Calculated properties

- Hf2 N3 Zr2 (110) (No. 12), d$_{slab}$ = 9.2 Å: r²SCAN average nearest-neighbour interatomic distance 2.178 Å, slab thickness between the outermost nuclei 8.264 Å, shortest interatomic distance 2.079 Å
- As1 Au2 P1 Sr2 (11$\bar{2}$0) (No. 187), d$_{slab}$ = 4.4 Å: r²SCAN valence band maximum below the vacuum level 3.69 eV
- Ga5AlN2As4 (Cm), Bi substituting for As (site 4 of 4), 1 in 12: r²SCAN unit-cell parameter a 16.06 Å, lattice parameter b 3.775 Å, cell length c 7.630 Å, average distance from the impurity site to the 4 nearest atoms 2.596 Å, change in cell volume per atom 2.223 %
- Al1 B1 In2 Sb4 (010) (No. 8), d$_{slab}$ = 4.3 Å: PBEsol valence band maximum below the vacuum level 5.02 eV
- Cs3 F8 Rb1 (No. 71): PET-MAD-S 1.6 (machine-learned potential) volume per atom 21.4 Å3/atom
- Fe1 Pd4 (110) (No. 87), d$_{slab}$ = 4.3 Å: PBEsol average nearest-neighbour interatomic distance 2.590 Å, slab thickness between the outermost nuclei 3.083 Å, shortest interatomic distance 2.572 Å
- Ga1 Ni2 Ta1 (110) (No. 225), d$_{slab}$ = 10.4 Å: HSE06 (remark: doubtful: it includes the strain energy of another functional's geometry) surface energy 2.17 J/m²
- Bi2 S5 Te1 Y8 (No. 71): SevenNet-0 (machine-learned potential) v$_{t}$ (polycrystal) 2.019 km/s, θ$_{D}$ from elastic constants 231.8 K